shorted capacitor of monoclinic (P21/c) ZrO2 (001) between Si-ended CoSi2(001) electrodes, 8 cation planes thick, clamped to the polar phase's lattice, twofold axis a along the polar phase's long axis, fluorite-type CoSi2 strained to fit the film, abrupt single-domain model, at the wider of its two interfaces by r²SCAN+rVV10 (remark: not checked against measurements; the film reconstructed here) -> density of atomic contacts across the interface between film-side O and electrode-side Si 7.5 per nm², shortest O(film)–Si(electrode) distance 1.71 Å, average O(film)–Si(electrode) contact distance 1.72 Å, density of atomic contacts across the interface between film-side Zr and electrode-side Si 26.3 per nm², shortest Zr(film)–Si(electrode) distance 2.96 Å, average Zr(film)–Si(electrode) contact distance 3.15 Å